Calculated properties

Within r²SCAN+SOC, GaAgMg2Te4 (I-42m) (+3% axial strain in the [001] direction) is found to have an energy relative to the unstrained structure of 2.365 meV/atom and an applied uniaxial stress (σ > 0 for tension) of 0.819 GPa.
La2SeF2Cl2 (R-3m) (+1.2% axial strain in the [1-100] direction) was studied in rVV10, where its energy relative to the unstrained structure equals 0.917 meV/atom and its applied uniaxial stress (σ > 0 for tension) equals 1.063 GPa.
Within vdW-DF2, YPb2SbO6 (C2/m) (+4.5% shear strain between [001] and [010]) is found to have an energy relative to the unstrained structure of 5.587 meV/atom and a shearing stress (τ) of 2.580 GPa.
Cd2Zn3Se3Te2 (R3m) (+1% biaxial strain in the (11-20) plane) was studied in PET-OMat-S (machine-learned potential), where its energy relative to the unstrained structure equals 1.411 meV/atom and its avg. in-plane stress (+ = tension) equals 0.796 GPa.
Within r²SCAN+D4+SOC, Al2BaSe2Te2 (Cccm) (ε = +2% along [100], all other strain components zero) is found to have an energy relative to the unstrained structure of 2.954 meV/atom and an applied uniaxial stress (σ > 0 for tension) of 1.445 GPa.
Within PBEsol, In2S (Cmcm) (biaxially strained by -1.5% in the (001) plane) (remark: doubtful) is found to have an energy relative to the unstrained structure of 4.732 meV/atom.
Within r²SCAN+D3(BJ)-ATM, NbOClBr2 (C2) (-0.8% uniaxial strain along [100]) is found to have an energy relative to the unstrained structure of 0.106 meV/atom and an applied uniaxial stress (σ > 0 for tension) of -0.170 GPa.
ordered Rb0.75K0.25I (Cmmm) (biaxially strained by -3% in the (001) plane, cell otherwise fixed) was studied in r²SCAN+D3(BJ)-ATM, where its energy relative to the unstrained structure equals 8.487 meV/atom and its avg. in-plane stress (+ = tension) equals -1.024 GPa.